orthorhombic KCO2H in Cmcm, No. 63, -1% biaxial strain in the (100) plane; DFT (r2SCAN); volume 13.5 Å³/atom
tetragonal MgNNi in P4/mmm, No. 123; DFT (r2SCAN); volume 11.4 Å³/atom
Rh4Ru in R-3m; hybrid DFT (HSE06); volume 13.4 Å³/atom
tetragonal Al5Mn4Ni in P4/mmm, No. 123; DFT (PBEsol); volume 12.5 Å³/atom
Zr5Mo2 in I4/mmm; hybrid DFT (HSE06); volume 20.8 Å³/atom
monoclinic Hg5S3Se2SnTe in Cm, No. 8; PET-OMat-S (machine-learned potential); volume 26.7 Å³/atom
In2Ga3P5 in Cm, +2.4% uniaxial strain along [010]; DFT (PBEsol); volume 22.3 Å³/atom
tetragonal BiOS2Sc in P4/nmm, No. 129; DFT (r2SCAN); volume 19.4 Å³/atom